DFT results

r²SCAN gives Si-site Os (OsSi) in 4H-carborundum (Si(h) site, total magnetization 0 μ_B (q = 0) and 1 μ_B (q = -1)) (remark: this method missed its lab check) a (0/-1) level relative to the valence band maximum of 2.43 eV and a (0/-1) level's depth below the conduction band minimum of 0.18 eV.

r²SCAN predicts that O_i in low-density a-InGaZnO4 (ρ = 5.24 g/cm³) (at a site where it rests at charge 0 as a peroxide ion, with O bonded to Ga at 1.99 Å, In at 2.21 Å, and O bonded to Zn at 2.07 Å, In at 2.25 Å, Zn at 2.29 Å) (remark: a learned potential made the glass; not checked against measurements, and a related check on crystals missed; one site in one model; includes a lasting rearrangement of the glass) has a (0/-2) level relative to the valence band maximum of 0.39 eV.